Within r2SCAN+SOC, a (001)-oriented surface of Ta5Ru6Pt (space group Immm) (19.0 Å thick) is found to have a density of states within about 0.2 eV of the Fermi level of 0.560 states/eV per atom.